Calculated properties

| Crystal | Case | Method | Remark | Net Co growth per cycle (100 °C) [atoms/nm²] | Net Si growth per cycle (100 °C) [atoms/nm²] | Net Co growth per cycle (200 °C) [atoms/nm²] | Net Si growth per cycle (200 °C) [atoms/nm²] | Net Co growth per cycle (300 °C) [atoms/nm²] | Net Si growth per cycle (300 °C) [atoms/nm²] |
|---|---|---|---|---|---|---|---|---|---|
| Co/Si-terminated CoSi2(110) surface dosed with Co(acac)2 and then SiH3CH3 during thermal ALD of CoSi2 | doses: 10 Pa for 2 s then 100 Pa for 10 s, with 5 s purges, acac: acetylacetonate | a mean-field microkinetic model on r2SCAN+rVV10//rev-vdW-DF2 (worse than guessing on published processes) | this model missed its lab check; the model has no sink for the precursor's carbon, so any that stays limits growth; the precursor may be bound too weakly, as this method favours another spin; no growth of CoSi2, with solid C favoured; that may be false, as this functional puts deposition too far uphill | 0.00 | 0.00 | 0.00 | 0.00 | 0.00 | 0.00 |